We ran r2SCAN on ThRh2In2 in Cmc21, #36 and found that its atomic volume is 21.2 Å^3/atom.

When pyrochlore Y2Mn2O7 is calculated with HSE06, the calculated bandgap is 2.76 eV.